{"formula": "aqueous [Pd(OH)5(H2O)]⁻", "case": "octahedral, singlet", "xc": "B3LYP-D4/C-PCM with 12 explicit outer waters", "mean palladium–oxygen distance for coordinated OH⁻ [Å]": 1.997, "average Pd–OH₂ bond length [Å]": 2.090, "⟨n_HB⟩ donated to outer-shell waters": 6, "mean number of H-bonds accepted by the solute from the outer waters": 9}